{"formula": "ruthenium interstitial in amorphous Ta₂O₅", "case": "charge state 0, averaged over the lowest-energy site in each cell", "xc": "r2SCAN+rVV10 on r2SCAN geometries", "remark": "not checked against measurements; a learned potential made the glass", "solution energy (against bulk Ru) [eV]": 2.38, "solution energy (against a free Ru atom) [eV]": -4.29}